DFT (r2SCAN) predicts that In₄AuIr₂ (R3̄m, rhombohedral) has an elastic shear modulus of 22.9 GPa, a Young's modulus E of 63.9 GPa, a ν of 0.39, a density ρ of 11.5 g cm⁻³, a bulk modulus of 96.9 GPa and an AU of 0.44.
DFT (r2SCAN) gives AgCa₂BaF₈ (P1̄, triclinic) an elastic constant C45 of -0.9 GPa, an elastic constant C46 of -1.7 GPa and an elastic constant C56 of 2.8 GPa.
r²SCAN+rVV10 predicts that UCaAs₂ (R3̄m, rhombohedral) has a computed band gap of 0.1 eV.
r²SCAN+U predicts that TiCrMnO₆ (P4₂nm, tetragonal) has an effective DOS Nv (T = 300 K) of 1.7e+20 cm⁻³, an energy offset ΔE to the next same-spin valence band of 0.00 eV and an energy spacing ΔE between the α- and β-spin valence-band tops of 0.29 eV.
DFT (r2SCAN) predicts that Co₂Y₃ (Pnnm, orthorhombic) has a Co–Co nearest-neighbor distance of 2.26 Å and a nearest-neighbour Y–Co distance of 2.79 Å.
DFT (r2SCAN) predicts that KInB₂F₈ (P3̄, trigonal) has a modulus of the indium nuclear quadrupole coupling e²Qq/h of 4.03 MHz, a highest ν_NQR(In) of 0.671 MHz, a Vzz(B) of -0.052 ×10²¹ V/m², a (Vxx − Vyy)/Vzz at the B site of 0.00, a modulus of the boron nuclear quadrupole coupling e²Qq/h of 0.051 MHz and a highest ν_NQR(B) of 0.025 MHz.
DFT (r2SCAN) predicts that Zn₅Sc (C2/m, monoclinic) has a Sc 3d partial density of states at the Fermi level per eV per Sc atom of 0.92 and a Zn 3d partial density of states at the Fermi level per eV per Zn atom of 0.008.
r²SCAN+rVV10 gives SnPb₃Sr₄Te₈ (R3̄m, rhombohedral) a per-atom electron population of the occupied Pb(6s) states of 2.0, a VBM-referenced center of mass of the occupied Pb 6s partial DOS of -7.37 eV, a per-atom electron population of the occupied Pb(6p) states of 1.7, a per-atom electron population of the occupied Sn(5s) states of 2.0, a VBM-referenced center of mass of the occupied Sn 5s partial DOS of -5.47 eV and a per-atom electron population of the occupied Sn(5p) states of 1.8.
DFT (r2SCAN) gives Sn₃Pd₂Sr₂ (C2/m, monoclinic) a modulus of the palladium nuclear quadrupole coupling e²Qq/h of 48.8 MHz and a highest ν_NQR(Pd) of 13.9 MHz.
DFT (r2SCAN) predicts that La4InSn3 (Pmm2) has a per-atom electron population of the occupied In(5p) states of 2.1, an occupied In 5p band centre relative to EF of -1.61 eV, a per-atom electron population of the occupied Sn(5s) states of 1.3, an occupied Sn 5s band centre relative to EF of -7.31 eV, a per-atom electron population of the occupied Sn(5p) states of 2.8 and an occupied Sn 5p band centre relative to EF of -2.05 eV.
r²SCAN+rVV10 gives TiLa₃Sb₅ (P6₃/mcm, hexagonal) a σ_abs/V for a small spherical nanoparticle in water at λ = 400–700 nm of 13 μm²/μm³ and a σ_abs/V for a small spherical nanoparticle in water at λ = 700–1350 nm of 4.6 μm²/μm³.
DFT (r2SCAN) gives B2 NiAl (Pm-3m) an avg. Bader vol. (Ni) of 17.7 Å³ and an avg. Bader vol. (Al) of 5.8 Å³.
r²SCAN+rVV10 gives CsGaGeSe3 (Cmcm) a VBM-referenced center of mass of the occupied Ge 4s partial DOS of -6.69 eV, a per-atom electron population of the occupied Ge(4p) states of 1.8, a per-atom electron population of the occupied Se(4p) states of 4.6 and a VBM-referenced center of mass of the occupied Se 4p partial DOS of -3.01 eV.
DFT (r2SCAN) predicts that Bi₂NiNb₄ (I4/mcm, tetragonal) has a Ni–Ni nearest-neighbor distance of 2.41 Å, a nearest-neighbour Nb–Ni distance of 2.61 Å and a nearest-neighbour Nb–Bi distance of 2.96 Å.
hybrid DFT (HSE06) predicts that Cr₂Y₂O₇ (C2/m, monoclinic) has a computed Eg^dir of 3.57 eV.
DFT (r2SCAN) gives SnAu₆Mn (P4/mmm, tetragonal) a N(EF) of 0.36 per eV per atom.
r²SCAN+SOC gives Cr₂ScRbO₈ (P3̄m1, trigonal) a spin splitting of the valence band of 0.00 meV, a spin-splitting coefficient αVB of 0.00 eV Å, a SOC-induced conduction-band spin splitting of 0.00 meV and a conduction-band spin-splitting coefficient α of 0.00 eV Å.
r²SCAN+rVV10 gives Cs₂Hg₃I₈·H₂O (Cm, monoclinic) a bulk modulus B0 of 12 GPa.
r²SCAN+rVV10 gives Ag₂LaSbSe₄ (Imma, orthorhombic) an atomic volume of 25 Å^3/atom.
DFT (r2SCAN) predicts that Al₃ZnLa (I4̄m2, tetragonal) has a Vzz(La) of 4.47 ×10²¹ V/m², a (Vxx − Vyy)/Vzz at the La site of 0.00, a modulus of the lanthanum nuclear quadrupole coupling e²Qq/h of 22.3 MHz, a highest ν_NQR(La) of 4.77 MHz, a Vzz(Zn) of -3.73 ×10²¹ V/m² and a (Vxx − Vyy)/Vzz at the Zn site of 0.00.
hybrid DFT (HSE06) gives ThCs₂Br₆ (Fm3̄m, cubic) a computed band gap of 5.2 eV.
r²SCAN+SOC predicts that SnRa₂O₄ (I4/mmm, tetragonal) has a spin splitting of the valence band of 0.00 meV, a spin-splitting coefficient αVB of 0.00 eV Å, a SOC-induced conduction-band spin splitting of 0.00 meV and a conduction-band spin-splitting coefficient α of 0.00 eV Å.
r²SCAN shifted to the HSE06 gap+SOC gives caesium tin iodide (Pnma, orthorhombic) a refractive index n (λ → ∞) of 2.66, an ε∞ of 7.06, an optical constant n at 589 nm of 3.15, a long-wavelength birefringence of 0.157, a birefringence (λ = 589 nm) of 0.180 and a direct absorption onset at α = 1 μm⁻¹ of 0.75 eV.
DFT (r2SCAN) gives TlCuPuS3 (Cmcm) a magnetic moment of 0.7 Bohr magnetons per atom.
DFT (r2SCAN) predicts that Rb3EuF6 (R-3m) has a distance to the convex hull of 62 meV atom⁻¹, a crystal binding energy relative to isolated atoms of 4.28 eV/atom and a density ρ of 3.69 g cm⁻³.
DFT (r2SCAN) gives Au₂Mg₇ (P3̄m1, trigonal) an E_f of -0.3 eV/atom.
hybrid DFT (HSE06) gives CuTiTaS4 (Imma) a computed band gap of 0.0 eV.
DFT (r2SCAN) predicts that Ta₁₄Zn₃S₂₄ (P1, triclinic) has a bulk modulus B0 of 103 GPa.
DFT (r2SCAN) gives AlTaZr₂ (P4/mmm, tetragonal) a nearest-neighbour Zr–Ta distance of 2.96 Å and a nearest-neighbour Zr–Al distance of 2.97 Å.
DFT (r2SCAN) predicts that Heusler AlHfCu₂ (Fm3̄m, cubic) has a reflection dip wavelength λ_dip of 440 nm and a reflectance R(λ_dip) of 34 %.
DFT (r2SCAN) gives the 99Ru Mössbauer spectrum of AlRu₄Ti₃ (Pmmm, orthorhombic) a mean IS (vs. metallic Ru) of -0.09 mm/s.
DFT (r2SCAN) predicts that HfZnK₂O₄ (I4̄, tetragonal) has a me* (∥ ab) of 0.50 m0 and an electron m* (∥ c) of 0.49 m0.